First-principles data

crystal  system  theory  remark  Bader charge of Si (ground state) [e]  Bader charge of Si (with the core hole, counting its charge) [e]  range of the initial-state Si 2p3/2 shifts over the like atoms (highest less lowest) [eV]
dried amorphous SiO₂ substrate with exposed, strained silicon sites and 1.4 × 10¹⁴ free OH groups per cm²  surface Si atom (bonded to 4 O, and to O of the adsorbate; 1.1 Å below the adsorbate-free surface's top heavy atom; one of 2 alike) beside intact adsorbed Hf(OMe)4, coverage 0.69 per nm²  r2SCAN on r2SCAN+rVV10 geometries  one small patch, and a learned potential made the glass; the surface is metastable, as it has a lower form; at best metastable, as a reacted form is lower  3.23  3.37  0.34